Computed values

HSE06-D3(BJ)//r²SCAN+rVV10 gives the reaction B(C2H5)3(g) → B(C2H5)2* + C2H5* (dissociative adsorption; B(C2H5)2 goes to the N atom and C2H5 to the Al atom) at two bonded surface atoms (bare Al and bare N) on clean AlN(101̄0) slab (cell area 1.23 nm²) (remark: r2SCAN+rVV10 missed its lab check on barriers) an activation energy E_a measured from the adsorbed state of 0.02 eV, an E_TS relative to the separated reactants of -2.36 eV and a reverse barrier of 0.38 eV.
HSE06-D3(BJ)//r²SCAN+rVV10 predicts that the etch step (*O)2SiF2 + CH3F(g) → (*O)SiF3 + *OCH3 (CH3F breaking the Si-O back bond; once the site has reacted with 1 HF) on a-SiO₂ with a surface fluorine concentration of 4.1 at./nm² (fourfold-coordinated Si, initially 1.56/1.57 Å from its F neighbors and 1.60/1.60 Å from its O neighbors, 1.60 Å bond dissociates, 1.45 nm² simulation cell) (remark: r2SCAN+rVV10 missed its lab check on barriers; one patch of a glass that a learned potential made; one site of one small amorphous model; the surface is metastable, as it has a lower form) has an E_a (from the adsorbed state) of 2.62 eV, a barrier height relative to the separated reactants of 2.35 eV, a reverse barrier of 2.74 eV and an effective activation energy E_a,eff (greatest rise from any state to any later state) of 2.62 eV.
rev-vdW-DF2//r²SCAN+rVV10 predicts that the reaction O-H* + P(NMe2)3 → O-P(NMe2)2* + HNMe2 (first ligand exchange) on hydroxylated Al₂O₃(0001) of the α phase, with 15.3 bridging OH groups per nm² (cell area 1.37 nm²) (remark: r2SCAN+rVV10 missed its lab check on barriers; a lower path may exist) has an activation energy E_a measured from the adsorbed state of 2.07 eV, an E_TS relative to the separated reactants of 1.31 eV, a reverse energy barrier from the product state before desorption of 2.24 eV and an overall barrier E_b (biggest climb from any state to a downstream state, up to and including desorption) of 2.07 eV.
r²SCAN+rVV10 gives the reaction SiHCl3(g) + H* → SiHCl2* + HCl(g) (exchange with a surface group; the two bonds swap partners) at a surface Ge atom on H-covered Ge(001)-2×1 (2.56 nm² cell) (remark: not checked against measurements) an E_a from the adsorbed state of 1.73 eV, a transition state energy with respect to the isolated reactants of 1.42 eV, an energy barrier of the reverse surface reaction, from adsorbed products of 1.19 eV and a max(E_j − E_i) over all states i and later states j of the reaction path, including the desorbed state of 1.73 eV.
rev-vdW-DF2//r²SCAN+rVV10 gives the reaction O-SnMe(NMe2)2* + H2O → O-SnMe(NMe2)(OH)* + HNMe2 (co-reactant's ligand exchange; following O-H* + SnMe(NMe2)3 → O-SnMe(NMe2)2* + HNMe2; the grafted Sn is bonded to one O of the surface) on bixbyite In₂O₃(111) with a bridging hydroxyl coverage of 3.4 OH/nm² (1.78 nm² supercell) (remark: r2SCAN+rVV10 missed its lab check on barriers; the barrier may be largely the molecule's release from another site) an E_a from the adsorbed state of 0.41 eV, a transition state energy with respect to the isolated reactants of -0.32 eV, an energy barrier of the reverse surface reaction, from adsorbed products of 0.37 eV and a max(E_j − E_i) over all states i and later states j of the reaction path, including the desorbed state of 0.43 eV.
rev-vdW-DF2//r²SCAN+rVV10 gives the etch step (*Si)2(*SiF)SiF + CF3(g) → (*Si)(*SiF)SiF(CF3) + *Si• (CF3• breaking the Si-Si back bond) on fluorine-passivated Si(100)-2×1 surface with one fluorine atom on each dimer atom (cell area 1.18 nm²) (remark: r2SCAN+rVV10 missed its lab check on barriers; a lower path may exist; for an etchant aimed at that atom, though a free one may go elsewhere; semilocal DFT tends to lower or remove radicals' barriers) an E_a (from the adsorbed state) of 0.38 eV, a barrier height relative to the separated reactants of 0.18 eV, a reverse barrier of 0.88 eV and an effective activation energy E_a,eff (greatest rise from any state to any later state) of 0.38 eV.
HSE06-D3(BJ)//r²SCAN+rVV10 gives the reaction N-H* + AlHMe2 → N-AlMe2* + H2 (first ligand exchange) on β-Si3N4(0001) with 6.0 NH2 and 6.0 NH per nm² (1.50 nm² cell) (remark: r2SCAN+rVV10 missed its lab check on barriers) an activation energy E_a measured from the adsorbed state of 1.22 eV, an E_TS relative to the separated reactants of -0.50 eV and a reverse energy barrier from the product state before desorption of 0.72 eV.
PBE0-D3(BJ) on r²SCAN+rVV10 geometries predicts that the reaction Si-Si + NH3 → Si-NH2 + H-Si of one molecule with one Si-Si bond in amorphous SiOₓ with x = 1.75 (modelled as Si40O70) (mean over 3 typical bonds) (remark: barely checked against measurements; the glass is a bond-switching model; probably about 0.2 eV too low, to judge by coupled cluster on molecules; many such bonds gave no path; at some sites the search may have missed a lower form; at some sites it includes the molecule's move from another atom, where it may react more easily) has a reaction barrier measured from the molecule's most stable state beside the bond of 3.03 eV.
rev-vdW-DF2//r²SCAN+rVV10 gives the reaction CH3* + H* → CH4(g) (recombinative desorption) at facing atoms of two dimer rows (Ge-CH3 and Sn-H) on otherwise clean Ge(001)-2×1 (2.56 nm² cell) (remark: r2SCAN+rVV10 missed its lab check on barriers) a ΔE‡ of 1.58 eV and an energy barrier of the reverse surface reaction, from adsorbed products of 1.77 eV.
HSE06-D3(BJ)//r²SCAN+rVV10 gives the reaction C2H5* + H* → C2H6(g) (recombinative desorption) at two top atoms that face each other across a trough (In-C2H5 and As-H) on otherwise uncovered (110) surface of InAs (1.57 nm² supercell) (remark: r2SCAN+rVV10 missed its lab check on barriers) a ΔE‡ of 0.92 eV and an energy barrier of the reverse surface reaction, from adsorbed products of 2.01 eV.
ωB97M-V//r²SCAN+rVV10 gives the ligand transfer F* + BBr3 → Br* + BFBr2, which hands Br to a top In atom (originally bonded to 6 F) on (011̄2) surface of InF₃ (1.17 nm² supercell) (remark: r2SCAN+rVV10 missed its lab check on barriers; no saddle was found) an E_a from the adsorbed state of 0.34 eV.
HSE06-D3(BJ)//r²SCAN+rVV10 gives the ligand transfer F* + Si(CH3)3(NMe2) → NMe2* + SiF(CH3)3, which hands NMe2 to a top Al atom (originally bonded to 6 F) on α-AlF3(01-12) at its sixfold site (1.92 nm² cell) (remark: r2SCAN+rVV10 missed its lab check on barriers; a higher saddle may lie on the way; the barrier may be largely the molecule's release from another site) an E_a from the adsorbed state of 1.07 eV, a TS energy relative to separated reactants of -0.27 eV, a transition-state energy relative to the adsorbed products of 0.99 eV and a largest cumulative energy rise from any state to a later one on the reaction and desorption pathway of 1.62 eV.